First-principles data

LAK on r2SCAN geometries run on InGaZnO4 in the amorphous state, In atom (neighbours O at 2.05, 2.11, 2.22, 2.25, 2.27 and 2.61 Å; nearest metal Zn at 3.04 Å; 2.66 Å from the defect) at interstitial H (charge +1; as a hydroxyl; nearest metals Ga at 2.4 Å, In at 2.5 Å, In at 2.7 Å, In at 2.9 Å and In at 3.0 Å) (remark: such values missed their lab check, which had only other elements; a learned potential made the glass) finished: quadrupole coupling C_Q of ¹¹⁵In = -337 MHz, field-gradient asymmetry η = 0.13